Computed values

Crystal; Symmetry; Case; Theory; Remark; Result; observed
Se; Pm-3m; -; r2SCAN+D3(BJ); -; "DOS within ~0.2 eV of EF 0.457 states/eV per atom; mean Fermi speed 16.84 10⁵ m/s"; -
tetragonal CePdGa₆; P4/mmm; -; WC; doubtful; "DOS within ~0.2 eV of EF 0.922 states/eV per atom; spin polarisation near the Fermi level 56.08 %"; -
Fe4SeTe3; P4mm; -; LDA (VWN); -; "DOS within ~0.2 eV of EF 0.873 states/eV per atom; spin polarisation near the Fermi level -5.32 %; maximum local spin moment 1.930 μ_B"; -
Ta6O; C2/m; -3% biaxial strain in the (001) plane; PBE; -; DOS within ~0.2 eV of EF 0.513 states/eV per atom; -
tetragonal MoGeSi; I4mm; +3% biaxial strain in the (001) plane; r2SCAN; doubtful; DOS within ~0.2 eV of EF 0.089 states/eV per atom; -
monoclinic Ru₄Cu₃Al₃; C2/m; -1.5% biaxial strain in the (001) plane; LDA; -; DOS within ~0.2 eV of EF 0.771 states/eV per atom; -
cubic Li₂AgTl; Fm-3m; -; PBEsol; -; "DOS within ~0.2 eV of EF 0.303 states/eV per atom; mean Fermi speed 10.96 10⁵ m/s"; -
orthorhombic Sr₂HfNbO₆; Pmmm; -; LDA; -; DOS within ~0.2 eV of EF 0.224 states/eV per atom; -
orthorhombic HfNb₃Si₄; Pmmm; at 8 GPa; LDA (VWN); -; DOS within ~0.2 eV of EF 0.478 states/eV per atom; -
TiSnSe₄; -; atomically thin sheet, +1.6% biaxial strain in its plane; PBE; doubtful; DOS within ~0.2 eV of EF 0.210 states/eV per atom; -
Cu2PBr; R3m; -; PBEsol; -; "DOS within ~0.2 eV of EF 0.489 states/eV per atom; mean Fermi speed 4.646 10⁵ m/s"; -
cubic Li₂PdIn; F-43m; -; LDA; -; "DOS within ~0.2 eV of EF 0.368 states/eV per atom; mean Fermi speed 8.872 10⁵ m/s"; -
hexagonal Hf₃P₂S₃; P-62m; -0.5% biaxial strain in the (0001) plane; PBEsol; -; DOS within ~0.2 eV of EF 0.160 states/eV per atom; -
trigonal In₂BAs₃; P3m1; +1% biaxial strain in the (0001) plane; PBE; -; "DOS within ~0.2 eV of EF 0.070 states/eV per atom; strain-induced change in total energy 1.522 meV/atom; mean in-plane stress σ∥ (positive = tensile) 1.034 GPa"; -
orthorhombic BaGdSi₄; Immm; -; PBEsol; -; "DOS within ~0.2 eV of EF 0.508 states/eV per atom; spin polarisation near the Fermi level -18.23 %; maximum local spin moment 6.747 μ_B"; -
TiSe₂; -; atomically thin sheet; LDA; -; "DOS within ~0.2 eV of EF 0.294 states/eV per atom; average two-dimensional elastic modulus E2D 66.82 N/m"; -
tetragonal ScCd₂VO₆; P4/mmm; -; PBE+U; doubtful; DOS within ~0.2 eV of EF 0.016 states/eV per atom; -
Rh; -; -; r2SCAN; -; "DOS within ~0.2 eV of EF 1.248 states/eV per atom; mean Fermi speed 6.346 10⁵ m/s; m.p. 1977 K"; melting point 2236 K (temperature on IPTS-68 scale)
rhombohedral Fe₂CuNi; R-3m; -; PBEsol; -; "DOS within ~0.2 eV of EF 0.847 states/eV per atom; mean Fermi speed 3.307 10⁵ m/s; maximum local spin moment 2.394 μ_B"; -
rhombohedral PtAgCu₃; R3m; -; r2SCAN; -; DOS within ~0.2 eV of EF 0.316 states/eV per atom; -
orthorhombic InAlNAs; Pmm2; -; optB88-vdW; -; "DOS within ~0.2 eV of EF 0.242 states/eV per atom; mean Fermi speed 6.614 10⁵ m/s"; -
LuCuSn; P63mc; -; MS2; -; DOS within ~0.2 eV of EF 0.153 states/eV per atom; -
rhombohedral TaMoCSi; R3m; +1.6% biaxial strain in the (0001) plane; WC; -; "DOS within ~0.2 eV of EF 0.799 states/eV per atom; mean Fermi speed 3.654 10⁵ m/s"; -
monoclinic PdNiTe₄; P2/m; +2.25% shear strain between [010] and [100]; LDA; -; DOS within ~0.2 eV of EF 0.485 states/eV per atom; -